{"compound": "CdHgS2", "space_group": "Pna2_1, No. 33", "system": "+1.5% (001) biaxial strain", "method": "GGA-PBEsol", "remark": "doubtful: the gap is so narrow that the bands may be inverted", "hole mass (harmonic mean over directions) [m_e]": 0.116}
{"compound": "BeGa2Te4", "space_group": "I-4, No. 82", "system": "+2% (001) biaxial strain", "method": "HLE17", "remark": "doubtful: the result may have an error that comes from the set-up or the analysis", "hole mass (harmonic mean over directions) [m_e]": 0.392}
{"compound": "scheelite zirconium germanate", "method": "GGA-PBEsol", "remark": "doubtful", "hole mass (harmonic mean over directions) [m_e]": 1.459}
{"compound": "In2AlGaSe4", "space_group": "P1, No. 1", "system": "+1.6% (010) biaxial strain", "method": "r2SCAN meta-GGA", "hole mass (harmonic mean over directions) [m_e]": 0.321}
{"compound": "InAl5P2As4", "space_group": "P3m1, No. 156", "system": "-1.5% biaxial (0001) strain at constant perpendicular cell length", "method": "GGA-PBEsol", "hole mass (harmonic mean over directions) [m_e]": 0.271, "median energy of the optical transitions [eV]": 4.340, "energy relative to the unstrained cell [meV/atom]": 6.028, "mean in-plane stress, positive in tension [GPa]": -2.874}
{"compound": "AlGaTe2", "space_group": "Cm, No. 8", "system": "-3% (001) biaxial strain", "method": "GLLB-SC", "hole mass (harmonic mean over directions) [m_e]": 0.395}
{"compound": "LuHI2", "space_group": "P63/mmc", "method": "r2SCAN+D3(BJ)", "hole mass (harmonic mean over directions) [m_e]": 1.303}
{"compound": "Al7PSb6", "space_group": "I-4m2, No. 119", "method": "N12", "hole mass (harmonic mean over directions) [m_e]": 0.202}
{"compound": "Mg2GeTe4", "space_group": "I-42m, No. 121", "method": "revTPSS", "hole mass (harmonic mean over directions) [m_e]": 0.603}
{"compound": "TiSi4C5", "space_group": "R3m, No. 160", "method": "LAK", "hole mass (harmonic mean over directions) [m_e]": 0.828}
{"compound": "CsCl-type cesium bromide", "system": "-1.6% (110) biaxial strain", "method": "r2SCAN meta-GGA", "remark": "doubtful", "hole mass (harmonic mean over directions) [m_e]": 1.233}
{"compound": "RuAgF6", "space_group": "R-3, No. 148", "system": "uniaxial [0001] strain of -2.4%", "method": "GGA-PBEsol", "remark": "doubtful", "hole mass (harmonic mean over directions) [m_e]": 3.430}
{"compound": "Na2MnF6", "space_group": "P-31m, No. 162", "method": "GGA-PBEsol", "remark": "doubtful", "hole mass (harmonic mean over directions) [m_e]": 6.623}
{"compound": "Rb4CuAu3O8", "space_group": "Cm, No. 8", "system": "at 0.5 GPa", "method": "r2SCAN meta-GGA", "remark": "doubtful", "hole mass (harmonic mean over directions) [m_e]": 2.266}
{"compound": "alpha-boron", "method": "GGA-PBEsol", "hole mass (harmonic mean over directions) [m_e]": 0.277, "observed": "B (β-rhombohedral, R-3m): hole mass = 1.8 m_e"}
{"compound": "Ca4SnTe5", "space_group": "I4/mmm", "system": "at 3 GPa", "method": "GGA-PBEsol", "hole mass (harmonic mean over directions) [m_e]": 0.077}
{"compound": "Ag3AsO3", "space_group": "R3c, No. 161", "method": "r2SCAN meta-GGA", "hole mass (harmonic mean over directions) [m_e]": 1.091}
{"compound": "C8H6Cl4", "space_group": "P-1, No. 2", "method": "DFT-LDA", "hole mass (harmonic mean over directions) [m_e]": 4.349}
{"compound": "HSbS2", "space_group": "C2/m", "method": "SCAN+rVV10", "remark": "doubtful", "hole mass (harmonic mean over directions) [m_e]": 0.771}
{"compound": "Zn2Cd2S3Se", "space_group": "Pmm2, No. 25", "method": "r2SCAN meta-GGA", "hole mass (harmonic mean over directions) [m_e]": 0.350, "median energy of the optical transitions [eV]": 6.214}
{"compound": "C5H5ClIAs", "space_group": "P21/m", "system": "at 3 GPa", "method": "HSE06+D3(BJ)", "remark": "doubtful", "hole mass (harmonic mean over directions) [m_e]": 2.028}
{"compound": "BaSrHf2O6", "space_group": "R3m, No. 160", "system": "cell parameters taken from BaSrTi2O6", "method": "GGA-PBEsol", "hole mass (harmonic mean over directions) [m_e]": 0.548}
{"compound": "C6H4IN3", "space_group": "Fdd2, No. 43", "method": "r2SCAN+D3(BJ)", "hole mass (harmonic mean over directions) [m_e]": 1.886, "shear modulus (Hill average) [GPa]": 4.89, "Young's modulus (Hill average) [GPa]": 12.92, "Poisson's ratio (Hill average)": 0.321}
{"compound": "C6H7NO3", "space_group": "P2_1/m, No. 11", "method": "r2SCAN+rVV10", "remark": "doubtful", "hole mass (harmonic mean over directions) [m_e]": 2.488}